Q: What does r2SCAN+rVV10 give for the etch step (*O)2Si(OH)2 + H2O(g) + NH3(g) → (*O)Si(OH)3 + *OH + NH3(g) (H2O breaking the Si-O back bond, with NH3 as the proton's relay; once the site has reacted with 1 H2O) on amorphous SiO2 slab terminated with OH at an areal density of 4.1 nm⁻² (at the Si that starts bonded to O at 1.61, O at 1.63, O at 1.63 and O at 1.63 Å, whose 1.63 Å bond breaks, 1.45 nm² cell) (remark: this method missed its lab check on barriers; a higher saddle may lie on the way; one patch of a glass that a learned potential made; one site of one small amorphous model; the surface is metastable, as it has a lower form)?
A: The forward barrier from the adsorbed state is 1.11 eV, the relative TS energy (separated reactants = 0) is -0.53 eV, the reverse barrier from an intermediate is 0.52 eV and the overall energy barrier (largest increase from any state to a subsequent one, including desorption) is 1.38 eV.

Q: What does r2SCAN+rVV10 give for the reaction H* + H* → H2(g) (recombinative desorption) at neighbouring atoms of two dimers in one row (Si-H and Si-H) on biaxially strained H-covered Si(001)-(2×1), ε = −1.5% (2.29 nm² cell) (remark: this method missed its lab check on barriers)?
A: The activation barrier is 2.34 eV, the reverse reaction barrier relative to the adsorbed product state is 0.05 eV and the overall energy barrier including desorption (largest rise from any state to a later one) is 2.34 eV.